Simulation summary

Task: estimate the r²SCAN result for NpSn3 (Pm-3m).
Answer: electronic density of states near the Fermi level (within about 0.4 eV) 0.802 states/eV per atom and largest on-site spin moment 3.968 μB
In the lab, it shows an ordered moment of 0.29 μB (AuCu3 type, for Np, from Mössbauer effect, not neutrons).

Task: estimate the r²SCAN+D3(BJ) result for CF4 (Cmc21) (1 GPa).
Answer: computed band gap 10.58 eV

Task: estimate the r²SCAN+D4 result for CSe2 (Cmce) (4 GPa).
Answer: mean atomic volume 22.4 Å³ per atom

Task: estimate the optB88-vdW result for V5Te2 (I4/mmm).
Answer: electronic density of states near the Fermi level (within about 0.2 eV) 1.008 states/eV per atom

Task: estimate the PBEsol result for Si2CGe (Cm) ((001) in-plane biaxial strain of +1.5%).
Answer: electronic density of states near the Fermi level (within about 0.4 eV) 0.129 states/eV per atom, energy relative to the unstrained structure 4.286 meV per atom and mean biaxial stress (tension positive) 3.153 GPa

Task: estimate the PET-OMAD-S (machine-learned potential) result for Ba2PtCu (R3m).
Answer: elastic constant C11 51.48 GPa, elastic constant C12 23.19 GPa, elastic constant C13 0.05 GPa, elastic constant C33 -0.01 GPa and elastic constant C44 -0.01 GPa

Q: What does LDA give for Ca5BiPO2 (Cm)?
A: The effective mass of electrons is 0.22 mₑ.

Task: estimate the PBEsol result for Co2PtAl4 (Imm2).
Answer: ΔHf -0.41 eV/atom